First-principles data

formula & symmetry & theory & calculated band gap [eV] \\
\hline
Na3LiFe4O12 & R-3 & HSE06 & 2.62 \\